Simulation summary

r²SCAN + transition-state theory run on oxygen vacancy in amorphous In–Zn–O (In:Zn = 1:3) (remark: a learned potential made the glass; not checked against measurements) finished: standard deviation across samples of the Arrhenius activation energy of defect diffusion, charge state +2, 100 to 400 °C = 0.18 eV
r²SCAN+rVV10 run on short-circuited SrMoO3(001)/wurtzite GaN(0001)/SrMoO3(001) capacitor with MoO2-terminated electrodes, film thickness 8 cation planes, cubic perovskite SrMoO3 electrodes strained to the film, sharp interfaces, single domain (remark: not checked against measurements; a band edge is near the Fermi level in r2SCAN+rVV10, so carriers may spill into the film) finished: polarisation perpendicular to the film for its central atomic structure at E = 0, relative to the h-BN-like layered phase = 130.7 μC cm⁻², D-field in the middle of the film = 127.2 μC cm⁻²
r²SCAN+rVV10 run on a shorted capacitor of polar (Pca21) ZrO2 (001) between Pt(110) electrodes, 8 cation planes thick, fcc Pt strained to fit the film, abrupt single-domain model, polarization counted from cubic fluorite, polarized from bottom to top, with one O moved from the film's outermost layer into the electrode at the bottom interface, one per 80 Å², neutral cell, planes counted from the interface that the polarization points away from (remark: not checked against measurements; the electrode is strained by up to 5.3%; an electrode reconstructed; the defect may be spread over several sites) finished: layer-resolved defect-induced band shift vs. E_F (cation layer 7) = -0.03 eV, layer-resolved defect-induced band shift vs. E_F (cation layer 8) = -0.02 eV
LDA run on (In + Cl)-doped rutile TiO2 (16-f.u. cell, 1 Ti replaced with In, 1 O replaced with Cl), minimum-energy configuration among those examined, no residual stress, sp. gr. Cm, rutile parent-cell axes (a ≤ b) (remark: not checked against measurements; the rutile cell can't hold a distortion that may lower it) finished: a-axis length = 4.590 Å, lattice constant b = 4.635 Å, c-axis lattice constant = 2.954 Å, V/Z = 31.41 Å³, maximum deviation of the cell angles from 90° = 1.7 degrees
HSE06 on r²SCAN geometries run on amorphous In-Ga mixed oxide with a molar In-to-Ga ratio of 1:5, O atom (bonded to 3 Ga; 2.99 Å from the defect) (the lower in coupling of 2 such) at an O vacancy holding one H (charge +1; as H on metal; the missing O was bonded to 1 In and 2 Ga; nearest metals Ga at 2.0 Å, In at 2.1 Å, Ga at 3.0 Å, Ga at 3.1 Å and Ga at 3.6 Å) (remark: such values missed their lab check; a learned potential made the glass) finished: ¹⁷O NMR quadrupolar coupling parameter C_Q = 5.25 MHz
rev-vdW-DF2//r²SCAN+rVV10 run on EtSH adsorbed on Si(111), with one OH on each top Si atom, associative (non-dissociative) adsorption at 0.87 nm⁻² (remark: not checked against measurements; an idealized termination) finished: ΔE_ads (negative means binding) = -0.55 eV
r²SCAN on HSE06 geometries run on Ge (germanium), Mg on a lattice site, at the measured lattice, charge -1, spin 1/2, about Cs symmetry, nucleus: Ge with 3 Ge at 2.42 to 2.44 Å and 1 Mg at 2.51 Å, 4.17 Å from the atom with the most spin, mean of 2 alike (remark: not fully relaxed; probably depends on the cell's size; sensitive to the k-mesh) finished: integrated spin magnetization in the atom's Voronoi volume = 0.030 electrons
RPBE on r²SCAN geometries run on interstitial Al in amorphous Ta2N, starting positions at the largest voids, after relaxation, mean over sites (remark: not checked against measurements; a learned potential made the glass; the glass settled further at some sites; an estimate, as the glass settled further at some sites) finished: incorporation energy with respect to bulk Al = 0.28 eV
HSE06-D3(BJ)//r²SCAN+rVV10 run on bulk solid LaCl3 in P63/m, etch reaction LaCl3(s) + 3 HNMe2(g) → La(NMe2)3(g) + 3 HCl(g) (remark: only r2SCAN+rVV10 has a lab check's verdict) finished: energy change of the overall reaction per etched atom = 8.05 eV
transition-state theory on r²SCAN+rVV10 run on amorphous SiOC (9 at.% C, no H, modeled as Si42C10O64), reaction Si-O + CH3OH → Si-OCH3 + H-O of one molecule with one Si-O bond, single 1.67 Å bond picked for low TS energy, attacked Si 4-fold coordinated by O, leaving O 2-fold coordinated by Si, bond angle at that O 133° (remark: not checked against measurements; the glass is a bond-switching model; other bonds change too; may be several orders of magnitude too high; includes the molecule's move from another atom, where it may react more easily; no tunnelling or back reaction) finished: base-10 logarithm of the unimolecular rate constant in s⁻¹ for reaction of the pre-reactive complex at 25 °C = 5.6
HSE06 on r²SCAN geometries run on amorphous indium gallium zinc oxide with an atomic ratio of In:Ga:Zn = 3:1:1, In atom (neighbours O at 2.14, 2.16, 2.20, 2.21, 2.26 and 2.27 Å; nearest metal In at 3.04 Å; 3.78 Å from the defect) at an O vacancy holding one H (charge 0; as H on metal; the missing O was bonded to 3 In; nearest metals In at 2.0 Å, In at 2.1 Å, In at 2.1 Å, Ga at 3.5 Å and In at 3.8 Å) (remark: not checked against measurements; a learned potential made the glass; it may ionize in a larger cell; this method's Ga and In couplings were 30 to 70% too small in two measured radicals; the isotropic part lacks core polarization; this form is never the stable one in HSE06) finished: isotropic part of the ¹¹⁵In hyperfine tensor = 107 MHz, ¹¹⁵In HFCC (smallest-magnitude principal component) = 105 MHz, intermediate-magnitude principal value of the ¹¹⁵In hyperfine tensor = 106 MHz, ¹¹⁵In A-tensor principal value (largest by absolute value) = 111 MHz
transition-state theory with Eckart tunneling on ωB97M-V//ωB97X-D3(BJ) run on abstraction Ti(CH3)Cl3(g) + OH(g) → Ti(CH2)Cl3(g) + H2O(g) (remark: not checked against measurements) finished: log10(k_∞/cm³ molecule⁻¹ s⁻¹) at 100 °C = -13.1, log10(k_∞/cm³ molecule⁻¹ s⁻¹) at 200 °C = -13.0, log10(k_∞/cm³ molecule⁻¹ s⁻¹) at 300 °C = -12.8, log10(k_∞/cm³ molecule⁻¹ s⁻¹) at 400 °C = -12.7
transition-state theory on PBEsol with r²SCAN+rVV10's prefactor run on isolated Mo adatom on Os(0001) at an A step (square microfacet) (remark: the same calculation in r2SCAN+rVV10 missed its lab check on barriers) finished: downhill hop rate across the step edge, per path, 25 °C = 2.1e-08 s⁻¹, downhill hop rate across the step edge, per path, 100 °C = 0.00026 s⁻¹, downhill hop rate across the step edge, per path, 250 °C = 12 s⁻¹, downhill hop rate across the step edge, per path, 400 °C = 4900 s⁻¹
r²SCAN+rVV10 run on Cl-passivated Ge(110), neutral Sb atom on Ge's site, periodic surface cell, 1.36 nm² (remark: this method missed its lab check; includes the strain of a crowded layer) finished: ΔE_seg from layer 6 to the surface layer, negative when the atom prefers the surface layer = -0.58 eV, segregation energy, 6th atomic layer → 2nd atomic layer (negative = favourable) = -0.44 eV, E_seg (layer 6 → layer 3), negative if favorable = -0.09 eV, ΔE(6→4), negative when favorable = -0.07 eV, E_seg, layer 6 → top layer, with loss of that site's Cl as ½ Cl2 (negative for favourable segregation) = -0.24 eV
r²SCAN run on wurtzite BeO in P63mc, Li on Be's site, net spin 2 μB at charge +1 and 1 μB at charge 0 (remark: one charge would lose its carrier to a band; depends on the cell's size; such energies were too low in their lab check) finished: vertical photoluminescence energy for electron capture at charge +1 = 8.34 eV, vertical optical transition energy for hole ionization at q = +1 = 0.22 eV
HSE06 run on 4H-SiC in P63mc, Sc on C's site, 4H polytype, hexagonal (h) C site, charge +3, 2 unpaired electrons, Sc relaxed off the site, like an interstitial beside a vacancy (remark: from a small supercell, whose images affect the defect strongly) finished: smallest eigenvalue of the on-site force-constant matrix of Sc = 16.4 eV/Å², intermediate principal on-site spring constant k_mid of scandium = 25.8 eV/Å², largest eigenvalue of the on-site force-constant matrix of Sc = 28.5 eV/Å²
ωB97M-V/SMD//B3LYP-D4 run on aqueous cleavage of the Si-O bond of Si-OH at a corner of the cage Si4O6, whose other corners bear H (a cluster model of SiO2) by OH⁻, 3 additional explicit water molecules, 1 M etchant, associative mechanism (remark: this method missed its lab check) finished: gas-phase electronic contribution to the activation free energy at 25 °C = 54.3 kJ mol⁻¹, implicit solvation contribution to the free energy barrier at 25 °C = 12.3 kJ mol⁻¹, vibrational zero-point term in the activation Gibbs energy at T = 25 °C = -6.4 kJ mol⁻¹, thermal enthalpy contribution to ΔG‡ at 25 °C = -3.8 kJ mol⁻¹, entropy term (-TΔS) of the free energy barrier at 25 °C = 7.7 kJ mol⁻¹
LDA run on rutile TiO2 with 1 V for Ti and 1 N for O in 16 formula units, lowest arrangement found, stress-free, space group Cm, the ideal rutile cell's axes a ≤ b (remark: not checked against measurements; undoped rutile TiO2 comes out much too soft; includes local shifts around the defects) finished: mean polar displacement Δ_Ti along a = 0.007 Å, mean polar displacement Δ_Ti along b = 0.007 Å, avg. Ti polar shift ∥ c = 0.037 Å
r²SCAN+rVV10 run on chlorinated m-HfO2(-111) with 9.2 Cl/nm², ligand transfer Cl* + SiI(CH3)3 → I* + SiCl(CH3)3, which hands I to a top Hf atom (originally bonded to 4 O and 3 Cl), 1.31 nm^2 surface supercell (remark: not checked against measurements; includes the strain of a crowded layer) finished: adsorption energy of the unreacted molecule (negative = exothermic) = -0.41 eV
BEEF-vdW on rev-vdW-DF2 geometries run on bare tetragonal SrTiO3(001), SrO-ended, ordered monolayer of the amine C18H39N (R-NH2 → RNH2*, R = octadecyl) (remark: this kind of calculation missed its lab check) finished: optimal packing density in terms of energy per molecule, comparing 3.3 and 4.95 = 3.30 molecules/nm²
rev-vdW-DF2 run on clean MgO(100) surface, ordered monolayer of the phosphonic acid C8H19O3P (R-PO(OH)2 → RPO3H* + H*, R = octyl, H* on a surface anion), 3.79 molecules per square nanometre, with 1 in the computational cell (remark: not checked against measurements) finished: energy change per molecule on reaction of the gas with the uncoated surface (negative if energy is released) = -2.78 eV, ΔE_rxn per unit area (vs uncoated surface + gas, negative if exothermic) = -10.5 eV/nm²
rev-vdW-DF2 run on dissociation step O2(a) → 2 O(a) over Rh(211) with a Cp ligand density of 1.7 nm⁻², cell cross-section 1.78 nm^2 (remark: this method missed its lab check on clean surfaces' barriers; the search may have missed a lower arrangement of the layer; the clean surface's value is doubtful; the clean surface's cell may differ in width) finished: transition-state energy relative to that on the clean surface, both referenced to the gas phase = -0.20 eV
r²SCAN run on SrO (strontium oxide) in Fm-3m, #225, (210) cleavage, separated between two adjacent mixed Sr–O layers, originally 1.15 Å apart finished: broken-bond density = 20.2 per nm², elastic stiffness C′_33 (x′_3 along the plane normal) = 176 GPa
r²SCAN ΔSCF on HSE06 geometries run on amorphous SiO2 on amorphous InGaZnO4 (model 2), O atom (bonded to 2 Ga at 1.88 to 1.94 Å and 1 Zn at 1.93 Å; 2.9 Å from the defect's centre; 3.5 Å into the amorphous InGaZnO4 from the interface) at an O vacancy with added 2 Cl (charge 0; 1.9 Å into the amorphous InGaZnO4 from the interface) in a stack (remark: atoms' shifts narrowly missed their lab check; one small model of the interface; includes a wider rearrangement of the stack) finished: O 1s core-level shift relative to the same atom in the defect-free structure = -0.37 eV
optB86b-vdW on r²SCAN geometries run on Ni2Al3 in P-3m1, Si migration by the vacancy mechanism, on Al's site, paired with a vacancy of Al (remark: not checked against measurements; activation energies built on it missed their lab check) finished: migration barrier within the (001) plane = 0.98 eV, upper bound on the migration barrier for three-dimensional diffusion = 1.08 eV, maximum saddle-point energy of the dopant-moving jumps, with the lowest dopant–vacancy pair as zero = 0.94 eV
CCSD(T) with measured sublimation enthalpies and rev-vdW-DF2's formation energy of the solid run on overall reaction TiF4(g) + 12 SiH2I2(g) = TiSi2(s) + 6 SiI4(g) + 4 SiH3F(g) + 6 H2(g) finished: ΔH_r at 298 K = -1.61 eV
r²SCAN run on Mo (molybdenum) in Im-3m, #229, cleavage fracture on a (100) plane decorated with Nb_Mo substitutional defects, Nb areal density 2.52 nm⁻², i.e. 1 per 4 in-plane primitive cells, uncharged cell, interlayer spacing 1.58 Å at the cut (remark: may be of another magnetic state; r2SCAN probably overstates the clean faces' magnetism) finished: traction at a rigid opening displacement of 0.25 Å = 30.8 GPa, traction at a rigid opening displacement of 0.45 Å = 40.4 GPa, traction at a rigid opening displacement of 0.65 Å = 42.2 GPa, traction at a rigid opening displacement of 0.9 Å = 39.5 GPa, traction at a rigid opening displacement of 1.4 Å = 28.6 GPa, traction at a rigid opening displacement of 2.2 Å = 12.1 GPa
r²SCAN run on amorphous In-Zn oxide (In:Zn = 2:1), Zn atom (bonded to 4 O at 1.91 to 1.98 Å), defect-free, quenched sample 6 (remark: such values missed their lab check; a learned potential made the glass) finished: QCC C_Q for Zn-67 = 22.1 MHz, asymmetry parameter of the nuclear quadrupole interaction = 0.22
PBEsol with a finer k-mesh on r²SCAN+rVV10 geometries run on zero-bias junction of w-Al0.67Sc0.33N(0001) with Ti-terminated TiN(111) on both sides, 8 cation planes thick, ordered alloy with zigzag chains of the rarer cation, rock-salt TiN strained to fit the film, abrupt single-domain model, polarized from bottom to top, with one N vacancy in the outermost layer at the bottom interface, one per 55 Å², neutral cell (remark: not checked against measurements; the electrode is strained by up to 5.6%) finished: energy of vacancy formation (uncorrected, N2 reservoir at 0 K) = 3.08 eV
HSE06 run on bixbyite indium oxide in Ia-3, #206, Al substituting for In complexed with Mg substituting for In, charge 0, spin 1/2, on the In site with 6 O at a mean 2.18 Å and the In site with 6 O at a mean 2.19 Å, about C1 symmetry, nucleus: Mg with 5 O at 2.01 to 2.28 Å, part of the defect, 2.6 Å from the atom with the most spin (remark: a lower, rearranged state exists) finished: ²⁵Mg nuclear quadrupole coupling constant = -8.39 MHz, nuclear quadrupole coupling asymmetry η = 0.69, integrated spin magnetization in the atom's Voronoi volume = -0.004 electrons, s-projected spin magnetization within the atom's PAW sphere = -0.002 electrons, site-projected net spin of p character (PAW sphere) = -0.001 electrons
BEEF-vdW on rescaled rev-vdW-DF2 geometries run on Co/Si-terminated CoSi2(110) with one Co atom 3.8 Å below the surface replaced by Nb (remark: the same calculation in rev-vdW-DF2 missed its lab check on pure metals; metastable, as the impurity lies lower away from the site) finished: formation energy of substitutional Nb on the Co site, referenced to solid Nb and ferromagnetic solid Co = 2.02 eV
r²SCAN+rVV10//rev-vdW-DF2 run on SiH3N(CH3)2* → SiH2N(CH3)2* + H* on the Si-terminated NiSi2(111) surface with 5.2 CH2CHCH2/nm² preadsorbed, cell cross-section 1.15 nm^2 (remark: the same calculation in rev-vdW-DF2 missed its lab check on clean surfaces' barriers; the layer has a lower arrangement that the search missed; the surface itself rearranges; the search may have missed a lower arrangement of the layer; the barrier may be too low, as DFT didn't follow the whole path) finished: apparent activation barrier, referenced to the gas-phase reactant = 1.56 eV